1. Cu2As2O7 [C2], +1% biaxial strain in the (100) plane: GGA-PBE (remark: not the ground state) lattice constant a 7.575 Å, lattice constant b 8.432 Å, lattice constant c 5.074 Å, density 4.362 g/cm³, mean distance to the nearest neighbour 1.747 Å, shortest distance from As to its first shell of neighbours 1.684 Å; vs experimental value: unstrained Cu2As2O7 (monoclinic): density = 4.67 g/cm³